Simulation summary

| crystal | space group | system | theory | remark | result |
|---|---|---|---|---|---|
| GeSi5N8 | Pm | neutral Si vacancy (site 2 of 5), 28-atom cell | GGA-PBE | doubtful | largest spin moment on one atom 0.631 μB |
| HfO₁₆Ti₆Zr | P1 | - | MACE-MPA-0+D3(BJ) (machine-learned potential) | - | bulk modulus 164 GPa |